Crystal, System, Functional, Remark, Result
"half-OH, half-H terminated Si(100)-(2×1) surface (one of each per dimer, every OH on the same side of the row)", "etch step (*Si)2(*SiH)Si(OH) + H2O(g) + H2O(g) → (*Si)(*SiH)Si(OH)2 + *SiH + H2O(g) (H2O breaking the Si-Si back bond, with a second H2O as the proton's relay), 1.18 nm² slab cell", HSE06-D3(BJ)//r²SCAN+rVV10, r2SCAN+rVV10 missed its lab check on barriers; a higher saddle may lie on the way, activation energy from the adsorbed state 1.89 eV; transition-state energy vs. reactants at infinite separation 0.59 eV; backward barrier from the adsorbed product state 1.36 eV
(101) surface of α-cristobalite SiO2 with a single-silanol density of 4.9 nm⁻², "etch step (*O)3SnF + HF(g) → (*O)2SnF2···*OH (HF adding across the Sn-O back bond; Sn in place of the reacting Si atom), A_cell = 1.63 nm²", HSE06-D3(BJ)//r²SCAN+rVV10, "r2SCAN+rVV10 missed its lab check on barriers; a lower adsorbed state, with the proton already passed, may exist", activation energy from the adsorbed state 0.26 eV